Within GGA-PBEsol, LaSc3GaN5 in R3m (on the lattice of YSc3GaN5) is found to have a density of electronic states g(E) within roughly 0.2 eV on either side of the Fermi level of 0.045 states/eV per atom. Li2Pb2PSb in R3m was studied in HSE, where its density of electronic states g(E) within roughly 0.2 eV on either side of the Fermi level equals 0.128 states/eV per atom. ZrCuAg2 in I4/mmm was studied in LDA, where its density of electronic states g(E) within roughly 0.2 eV on either side of the Fermi level equals 0.648 states/eV per atom and its avg. Fermi velocity vF equals 3.690 10⁵ m/s. Within r²SCAN, SnCuGe in F-43m (remark: doubtful) is found to have a density of electronic states g(E) within roughly 0.2 eV on either side of the Fermi level of 0.456 states/eV per atom and an avg. Fermi velocity vF of 10.52 10⁵ m/s. MgTi5 in P-6m2 (pressurized to 5 GPa) was studied in MS-PBEl, where its density of electronic states g(E) within roughly 0.2 eV on either side of the Fermi level equals 0.889 states/eV per atom. Within GGA-PBEsol, SnGe in R-3m (-1% biaxial strain in the (0001) plane) is found to have a density of electronic states g(E) within roughly 0.2 eV on either side of the Fermi level of 0.183 states/eV per atom, an avg. Fermi velocity vF of 5.670 10⁵ m/s, a strain energy of 1.895 meV/atom and an average of the two in-plane principal stresses (tension taken as positive) of -0.975 GPa. CuPt7Ge2 in Cm was studied in HSE (remark: doubtful), where its density of electronic states g(E) within roughly 0.2 eV on either side of the Fermi level equals 0.399 states/eV per atom. Within LDA, NiSi in P4/nmm is found to have a density of electronic states g(E) within roughly 0.2 eV on either side of the Fermi level of 0.283 states/eV per atom and an avg. Fermi velocity vF of 5.853 10⁵ m/s. Within PBEsol+SOC, TiNiIn in P6_3/mmc (at the lattice parameters of TiPtIn) is found to have a density of electronic states g(E) within roughly 0.2 eV on either side of the Fermi level of 0.870 states/eV per atom and a max. atomic spin moment ms of 0.000 μB. Within vdW-DF-cx, ZnIr2Sn2 in P-3m1 (at the lattice parameters of MgIr2Sn2) is found to have a density of electronic states g(E) within roughly 0.2 eV on either side of the Fermi level of 0.479 states/eV per atom. L12-ordered Ni3Co (+0.8% isotropic strain within the (001) plane) was studied in HSE (remark: doubtful: the cells may be in different spin or electronic states, so their differences needn't come from the stated change), where its density of electronic states g(E) within roughly 0.2 eV on either side of the Fermi level equals 0.320 states/eV per atom, its degree of spin polarisation around EF equals -42.13 %, its max. atomic spin moment ms equals 2.340 μB, its strain energy equals 50.30 meV/atom and its average of the two in-plane principal stresses (tension taken as positive) equals -3.883 GPa. When unstrained Ni3Co (Fm-3m) is measured, the ordered moment is 1.9 μB (for Co, neutron diffraction). manganese(III) fluoride (MnF3) in Pm-3m was studied in r2SCAN+rVV10, where its density of electronic states g(E) within roughly 0.2 eV on either side of the Fermi level equals 0.131 states/eV per atom, its degree of spin polarisation around EF equals 100 % and its max. atomic spin moment ms equals 3.566 μB. Experimentally, MnF3 (monoclinic, C2/c) has an ordered moment of 4 μB (for Mn, 4.2 K).